{"formula": "tetragonal (P42/nmc) HfO2 with Y on 6.25% of the cation sites and compensating vacancies on 1.56% of the O sites", "case": "clamped to the polar phase's (001) plane at +1% biaxial strain, in its own lowest orientation, one quasi-random Hf30Y2O63 cell", "xc": "GGA-PBEsol", "remark": "not checked against measurements; the tetragonal cell is distorted, and is tetragonal only on average", "one third of the trace of the optical dielectric tensor": 4.96}
{"formula": "metallic rhodium (Rh)", "sg": "#225", "case": "substitutional Bi on the Rh site at the 1/2⟨110⟩ 60° dislocation, b = 1/2⟨110⟩, line direction ⟨110⟩, slip plane (111), defect spacing of 8.0 Å along the line", "xc": "GGA-PBEsol", "remark": "the same calculation in r2SCAN missed its lab check in other metals", "dislocation binding energy Eb (Eb > 0 means attraction) [eV]": 1.01}
{"formula": "wurtzite gallium(III) nitride", "case": "W(i) center, spin state with total moment 1 μB for defect charge +1 and 0 μB for defect charge 0", "xc": "HISS + one-dimensional multiphonon theory with HSE06 coupling", "remark": "the same atoms are lower as another defect; other routes probably dominate; such values missed their lab check badly, and real capture can be far faster", "electron capture cross section by direct multiphonon emission at 300 K for the defect in charge state +1 [cm²]": 4.5e-16}
{"formula": "unmodified copper (100)", "case": "ordered monolayer of the alkyne C10H18 (R-C≡CH → RCC* + ½ H2, R = octyl), molecules packed at 4.51 per nm², 2 to a cell", "xc": "rev-vdW-DF2", "number of gauche dihedrals in the tail chains [per cell]": 0, "mean number of surface anchoring bonds [per molecule]": 6, "average C(molecule)–Cu(surface) bond distance [Å]": 2.16}
{"formula": "dimolybdenum nitride (Mo2N)", "sg": "#141", "case": "free-standing [100] NW (diameter 0.8 nm), 18-atom Mo12N6 repeat unit", "xc": "PBEsol on rescaled r²SCAN geometries", "remark": "not checked against measurements; partly reconstructed from the ideal cut", "formation energy per atom relative to the parent bulk crystal at 0 K [eV/atom]": 0.895, "effective surface energy γ_eff at 0 K (excess energy per nominal area) [J m⁻²]": 2.44}
{"formula": "SiH2I2/Mo3Si(110) (Si-terminated)", "xc": "RPBE//rev-vdW-DF2", "remark": "the same calculation in rev-vdW-DF2 missed its lab check; some starts fell apart, so it may be short-lived", "E_ads (negative if bound) [eV]": -0.91, "formation energy relative to HI(g), SiH4(g) and H2(g) [eV]": -2.13}
{"formula": "breakdown of Al(CH3)3Cl already adsorbed on Al-terminated θ-CuAl2(001) into co-products Al(CH3)2Cl* and CH3*", "xc": "RPBE//rev-vdW-DF2", "remark": "this method puts whole depositions too far uphill", "ΔEr (each adsorbed species calculated separately) [eV]": -0.48}
{"formula": "F_O in a-InGaZnO4", "case": "O position with an original first shell of Ga at 1.86 Å, Zn at 1.97 Å and In at 2.21 Å, EC − EF = 0, w.r.t. ½F2 and ½O2", "xc": "HSE06 (relaxed in HSE06)", "remark": "a learned potential made the glass; not checked against measurements; one site in one model; includes a lasting rearrangement of the glass", "defect formation energy E^f[X^q] for q = -1 [eV]": 0.88}
{"formula": "gas-phase dissociative electron attachment e⁻ + SnMeI3 → SnI3⁻ + CH3", "xc": "CCSD(T)//ωB97X-D3(BJ)", "remark": "not checked against measurements", "thermochemical reaction threshold ΔE(0 K) [eV]": -1.26}
{"formula": "the gas-phase dissociative ionization e⁻ + CH3C≡CH → CH3CC⁺ (rearranged) + H + 2 e⁻", "case": "parent molecule: propyne", "xc": "PBE0-D3(BJ)//ωB97X-D3(BJ)", "thermochemical reaction threshold ΔE(0 K) [eV]": 14.26}
{"formula": "BN", "sg": "F-43m", "case": "interstitial Cu, charge -1, no free-carrier scattering, 1e20 defects/cm³", "xc": "PBEsol (partly with r²SCAN force constants) + T-matrix and Boltzmann transport", "remark": "the same calculation in r2SCAN missed its lab check on dopants that give free carriers; the defect's scattering is probably a little low; from a small supercell, whose images affect the defect strongly", "lattice thermal conductivity κL at 200 K [W m⁻¹ K⁻¹]": 381, "lattice thermal conductivity κL at 400 K [W m⁻¹ K⁻¹]": 225, "lattice thermal conductivity κL at 600 K [W m⁻¹ K⁻¹]": 200}
{"formula": "GeH4 on the bare (110) surface of rutile SnO2", "case": "non-dissociative adsorption, θ = 0.78 nm⁻²", "xc": "rev-vdW-DF2//r²SCAN+rVV10", "remark": "not checked against measurements; depends on the slab's thickness; at best metastable, as a reacted form is lower in r2SCAN+rVV10", "adsorption energy E_ads (negative = exothermic) [eV]": -0.53}
{"formula": "unmodified molybdenum (110)", "case": "ordered monolayer of the phosphonic acid C4H11O3P (R-PO(OH)2 → RPO3H* + ½ H2, R = butyl), molecules packed at 4.77 per nm², 1 to a cell", "xc": "BEEF-vdW on rev-vdW-DF2 geometries", "remark": "not checked against measurements", "ΔE_rxn per molecule (vs uncoated surface + gas, negative if favourable) [eV]": -2.49, "surface work function prior to functionalisation [eV]": 4.79}
{"formula": "amorphous SiO2 with 4.1 OH/nm²", "case": "reaction O-[C3H9Si]* + Hf(OiPr)4 → O-Hf(OiPr)3* + [C3H9Si]OiPr (Hf(OiPr)4 = tetraisopropoxohafnium) at a full inhibitor layer of (dimethylamino)trimethylsilane (bound by SiMe3(NMe2) + H* → SiC3H9* + C2H7N; 2.8 per nm²), less one molecule per cell,, 1.45 nm² slab cell, gas phase at 10 Pa", "xc": "transition-state theory on rev-vdW-DF2//r²SCAN+rVV10", "remark": "not checked against measurements; crowded by its periodic images; from a constrained structure, not a true saddle; one patch of a glass that a learned potential made; the slab has a lower form; the top may be a constrained point on the way into the layer; with estimated vibrations", "log10(r_net / s⁻¹) per site at 150 °C, competing reactions neglected": -4.8, "log10(r_net / s⁻¹) per site at 250 °C, competing reactions neglected": -4.9, "log10(r_net / s⁻¹) per site at 350 °C, competing reactions neglected": -4.9}
{"formula": "(0001) face of beta-Si3N4 carrying 6.0 NH2 and 6.0 NH groups per square nanometer", "case": "etch step (*N)2(*NH)SnF + HF(g) + H2O(g) → (*N)2SnF2···*NH2 + H2O(g) (HF adding across the Sn-N back bond (to *NH), with H2O as the proton's relay; Sn in place of the reacting Si atom), simulation cell of 1.50 nm²", "xc": "r²SCAN+rVV10", "remark": "not checked against measurements", "combined adsorption energy E_ads of both molecules in the pre-reaction complex (negative if favourable) [eV]": -1.37, "energy of the separated products relative to the separated reactants [eV]": -1.29, "relative energy of the adsorbed product state (separated reactants = 0) [eV]": -1.81, "energy required to desorb the volatile reaction product [eV]": 0.52}
{"formula": "SiH2Cl2 on Cl-terminated Si(111), all top-layer Si dangling bonds capped by Cl", "case": "non-dissociative adsorption, θ = 0.87 nm⁻²", "xc": "r²SCAN+rVV10", "d_min(Cl_ads···Cl_surf), nonbonded [Å]": 3.69, "largest change in Si-Cl bond length on adsorption [Å]": 0.002, "largest change in Si-H bond length on adsorption [Å]": 0.000}
{"formula": "o-hafnium dioxide", "sg": "#29", "case": "F(O) center, charge 0, spin 1/2, on the O site with 3 Hf at a mean 2.10 Å, about C1 symmetry, nucleus: Hf with 7 O at 2.07 to 2.19 Å, 3.3 Å from the atom with the most spin", "xc": "HSE", "remark": "hardly checked against measurements for such a metal; this charge is never the stable one; the electron may be partly the host's own; the orbital term is left out, and may be large; the isotropic part lacks core polarization", "isotropic hyperfine coupling constant of ¹⁷⁷Hf [MHz]": -10.0, "dipolar ¹⁷⁷Hf hyperfine coupling constant T (A∥ = a_iso + 2T) [MHz]": 2.15}
{"formula": "bare (101) surface of anatase TiO2", "xc": "PBEsol ΔSCF on r²SCAN+rVV10 geometries", "remark": "its calibration, in a metal, may not carry over", "bulk-like Ti 2p3/2 binding energy at about 6 Å depth (vacuum-level reference, calibrated using one measured line) [eV]": 462.98}
{"formula": "Si2N2O", "sg": "Cmc21", "case": "vacancy of Si, net spin 0 μB at charge 0 and 1 μB at charge -1, in a metastable form at charge -1", "xc": "DD-r²SCAN", "remark": "one charge is never the lowest (negative U)", "ΔQ (0/-1) [amu^½ Å]": 1.25, "largest atom displacement on changing charge state, 0/-1 [Å]": 0.11}
{"formula": "bare Ru(0001)", "case": "reaction [C2H3O2]* + HfI4 → I* + [C2H3O2]HfI3* at a full inhibitor layer of acetic acid (bound by AcOH → C2H3O2* + ½ H2; 7.6 per nm²), less one molecule per cell,, 1.57 nm² cell, gas at 10 Pa", "xc": "transition-state theory on optB88-vdW//r²SCAN+rVV10", "remark": "not checked against measurements; a higher saddle may lie on the way; from a constrained structure, not a true saddle; the top may be a constrained point on the way into the layer; with estimated vibrations", "base-10 logarithm of the unimolecular rate constant from the adsorbed state in s⁻¹ at 250 °C": 6.6}
{"formula": "substitutional Ir on the Ti site in amorphous Ti35Al15N50", "case": "averaged over sites", "xc": "PBEsol on r²SCAN geometries", "remark": "not checked against measurements; a learned potential made the glass; some hops don't start from their lowest state; some hops differ from the host atom's; sites were chosen for an easy hop of the host's atom", "solute–vacancy binding energy for an adjacent Ti vacancy (positive = attraction) [eV]": -0.13, "vacancy-mechanism activation energy referenced to Ti self-diffusion, ΔEm − Eb with Eb positive for attraction [eV]": -0.02}
{"formula": "gas-phase dissociative electron attachment e⁻ + Hf(vinyl)4 → Hf(vinyl)3⁻ + C2H3", "xc": "PBE0-D3(BJ)//ωB97X-D3(BJ)", "remark": "not checked against measurements", "thermochemical reaction threshold ΔE(0 K) [eV]": 3.26}
{"formula": "B1-phase ZnO with Ca occupying 8.33% of cation sites", "case": "cell and ions relaxed to zero stress, single Zn44Ca4O48 SQS cell", "xc": "r²SCAN+rVV10", "cell volume normalised by the number of cation sites [Å³]": 19.86}
{"formula": "wurtzite aluminum nitride", "case": "Mn(Al) center, charge state +2, 2 unpaired electrons, free-carrier scattering neglected, defect concentration 1 × 10²⁰ cm⁻³, directionally averaged", "xc": "r²SCAN + T-matrix and Boltzmann transport", "remark": "this method missed its lab check on dopants that give free carriers; leaves out scattering by the defect's spin or reorientation", "phonon thermal conductivity at 300 K with the defect's mass mismatch but unchanged force constants [W m⁻¹ K⁻¹]": 232}
{"formula": "gas-phase dissociative ionization e⁻ + SeCl(OEt) → Se(OEt) + Cl⁺ + 2 e⁻", "xc": "B2GP-PLYP-D3(BJ)//ωB97X-D3(BJ)", "remark": "not checked against measurements", "thermochemical reaction threshold ΔE(0 K) [eV]": 15.46}
{"formula": "first transition state in the aqueous oxidation of the Si-Si bond of Si(SiH3)(SnH3)(OH)-SiH3 (a cluster model of SiGeSn) by peracetic acid", "case": "3 further explicit waters, etchant at 1 mol/L, multistep oxidation; at this point: Si-O forms and 2 H transfers", "xc": "B3LYP-D4/C-PCM", "d(Si–Si) for the bond to the leaving group [Å]": 2.350, "modulus of the imaginary frequency ωi [cm^-1]": 114, "interatomic distance r(Si-O) for the developing bond [Å]": 2.093, "forming bond–leaving group bond angle [deg]": 85}
{"formula": "clean 2×1-reconstructed Si(001) surface with one P impurity just beneath the reaction site", "case": "reaction BH3(g) → BH2* + H* (dissociative adsorption) at the two atoms of one dimer (bare Si and bare Si), A = 2.36 nm² per surface cell", "xc": "r²SCAN+rVV10", "zero-point correction to ΔE_rxn, from the separated reactants to the product [eV]": 0.08}
{"formula": "amorphous mixed oxide of indium, gallium and zinc in the atomic proportions 1:1:2", "case": "Ga atom (neighbours O at 1.83, 1.85 and 1.88 Å; nearest metal Ga at 2.97 Å; 1.94 Å from the defect) with the most spin in its sphere at an O vacancy (charge +1; the missing O was bonded to 1 Ga and 2 Zn; nearest metals Ga at 1.9 Å, Zn at 2.1 Å, Zn at 2.5 Å, Zn at 3.2 Å and Ga at 3.3 Å)", "xc": "r²SCAN", "remark": "a learned potential made the glass; this form is never the stable one in HSE06", "s-projected atomic spin population (PAW sphere) [electrons]": 0.098, "α minus β p-electron population in the atom's PAW sphere [electrons]": 0.106, "d spin density integrated over the atom's PAW sphere [electrons]": 0.005}
{"formula": "dissociation of adsorbed CH3C(CH2)OH into adsorbed CH3C(CH)OH and H on Ir(211)", "xc": "harmonic transition-state theory on optB88-vdW//rev-vdW-DF2", "remark": "the same calculation in rev-vdW-DF2 missed its lab check on barriers", "log10 kf(200 °C) in s⁻¹": 10.7, "log10 kf(300 °C) in s⁻¹": 11.2, "log10 kf(400 °C) in s⁻¹": 11.6, "log₁₀(k_−1/s⁻¹), reverse step, per site with θ = 1 for each reacting adsorbate, T = 300 °C": 6.7, "log10 of the reaction probability per gas-surface collision at 300 °C": 0.0}
{"formula": "amorphous In-Ga-Zn oxide (In:Ga:Zn = 1:3:2)", "case": "In atom (bonded to 6 O at 2.09 to 2.32 Å), defect-free, quenched sample 3", "xc": "HSE06 on r²SCAN geometries", "remark": "such values missed their lab check, which had only other elements; a learned potential made the glass", "C_Q(¹¹⁵In) [MHz]": -150}
{"formula": "the gas-phase dissociative ionization e⁻ + AlH2(AsH3) → AlH(AsH3) + H⁺ + 2 e⁻", "xc": "B2GP-PLYP-D3(BJ)//ωB97X-D3(BJ)", "remark": "not checked against measurements", "thermochemical reaction threshold ΔE(0 K) [eV]": 15.87}
{"formula": "amorphous In-Ga-Zn oxide (In:Ga:Zn = 5:1:6)", "case": "Zn atom (bonded to 4 O; 2.85 Å from the defect) at interstitial H (charge -1; as a hydroxyl; nearest metals Zn at 2.3 Å, Zn at 2.4 Å, Zn at 2.8 Å, Zn at 2.8 Å and In at 2.8 Å)", "xc": "LAK on r²SCAN geometries", "remark": "such values missed their lab check; a learned potential made the glass; it may ionize in a larger cell; metals trap two of the electrons, and in HSE06 such forms are almost never as stable as charge +1; includes a lasting rearrangement of the glass", "⁶⁷Zn quadrupolar coupling constant C_Q [MHz]": -20.3}